Calculated properties

PET-OMAD-S (machine-learned potential) gives VReSb4 [Cm, No. 8] a volume of 20.4 Å^3/atom.
HSE06 hybrid DFT gives GaScIn2N4 [Cmmm, No. 65] an E_form of -0.32 eV per atom.
HSE06 hybrid DFT predicts that NbZrW [Imma, No. 74] has a bulk modulus of 174 GPa.
DFT (PBEsol) predicts that LuPd2Ag [P4/mmm, No. 123] has an E_form of -0.73 eV per atom.
mTASK predicts that B4NP2As [Pm, No. 6] has a direction-averaged hole mass mh (harmonic mean) of 0.277 m₀.
AM05 gives Zr2AuGa [Pmmm] a DOS within ~0.2 eV of EF of 0.853 states/eV per atom and an average vF of 3.776 10⁵ m/s.
LDA+U gives VH4O2BrCl [Cm, No. 8] (remark: not the ground state) a magnetic moment per atom of 0.33 Bohr magnetons per atom.
MACE-MPA-0 (machine-learned potential) predicts that Mg4OTe3 [R3m, No. 160] (remark: without LO-TO splitting) has an ω_max(Γ) of 551 cm-1.